| compound | space group | case | theory | result |
|---|---|---|---|---|
| GaMg$_{3}$ | #166 | neutral vacancy on the Ga sublattice (V$_{\mathrm{Ga}}$) (site 2 of 2), 32 atoms per supercell | DFT (r2SCAN) | electronic DOS in a window of about ±0.4 eV centered on the Fermi energy 0.350 states/eV per atom |
| hexagonal delafossite CuO$_{2}$Sc | - | substitutional Nb on the Cu site (Nb$_{\mathrm{Cu}}$), 1 in every 8 substituted | MACE-MPA-0 (machine-learned potential) | substitutional energy 1.08 eV |
| BiF$_{5}$Sr (0 1 0) | #15 | 8.0 Å thin film | WC | valence band maximum below the vacuum level 6.23 eV |
| La2Au3Cu | Pmm2 | - | WC | electronic DOS in a window of about ±0.4 eV centered on the Fermi energy 0.701 states/eV per atom |